crystal, symmetry, case, theory, remark, result
Rh2Sb, "Fm-3m, No. 225", -, r2SCAN+rVV10, -, ΔH_f -0.35 eV/atom
PtHg6Cl4, "C2/m, No. 12", -, r2SCAN+rVV10, -, ΔH_f -0.49 eV/atom
NpBiFr2O6, "Fm-3m, No. 225", -, r²SCAN, -, ρ 9.19 g cm⁻³; energy relative to competing phases 101 meV per atom
Al7Ho2, "C2/m, No. 12", -, PBE, 4f levels left out, calculated band gap 0.00 eV
BiAc4O4Br, "Cmmm, No. 65", -, r2SCANh, -, average volume per atom 24.8 Å^3/atom
CdYLiTe3, "R3m, No. 160", -, HSE06, -, calculated band gap 1.46 eV
Pt2EuSrP2, "P-3m1, No. 164", -, r²SCAN, -, shear modulus 42 GPa; Young's modulus of elasticity 111 GPa
BaLi4Te3, "P4/mmm, No. 123", -, HSEsol, -, average volume per atom 25.5 Å^3/atom
WTeS, "R3m, No. 160", -, r2SCAN+D4, -, E_exfol 25.6 meV Å⁻²
V2B2As, "R-3m, No. 166", -, PBE, -, net magnetization 0.00 μB/atom
NiMnO5As, "C2/c, No. 15", -, r²SCAN, -, ρ 4.75 g cm⁻³; energy of cohesion 4.66 eV/atom
Ac2Pm2AsS2F2, "R-3m, No. 166", -, r2SCAN+rVV10, -, ρ 7.25 g cm⁻³; density of states at the Fermi energy 0.338 per eV per atom
hollandite-type Mn4AgO8, -, -, r2SCAN+U, -, ρ 5.47 g cm⁻³; energy relative to competing phases -9 meV per atom; density of states at the Fermi energy 0.34 per eV per atom
Co3Mn7O16, Pm, -, r2SCAN+U, -, ρ 5.08 g cm⁻³; energy relative to competing phases 20 meV per atom
CrOsP, Pnma, -, r²SCAN, -, ΔH_f -0.44 eV/atom
Mn2Fe3Co, P4/nmm, -, r²SCAN, -, calculated band gap 0.00 eV
Nb3Ba2KO10, "Amm2, No. 38", -, r²SCAN, -, ρ 5.42 g cm⁻³; energy of cohesion 6.33 eV/atom
CaGeF6, "P-31c, No. 163", -, DD-r2SCANH with spin-orbit coupling, -, calculated band gap 13.15 eV
CrFeNaO5, "C2/c, No. 15", -, HSE06, -, HSE06 band gap 1.79 eV
Sn3Ge2As2Te5, "Cm, No. 8", -, rev-vdW-DF2, -, net magnetization 0.00 μB/atom
RbSrPa2O6, P21/m, -, r²SCAN, -, average volume per atom 16.6 Å^3/atom
Lu3LaS6, "P21/m, No. 11", -, HSE06, -, calculated band gap 1.78 eV
In2KF7, "Cmmm, No. 65", -, r²SCAN, -, net magnetization 0.00 μB/atom
Pb2Pd3Ba, "P6/mmm, No. 191", no spin, r²SCAN, -, average volume per atom 24.1 Å^3/atom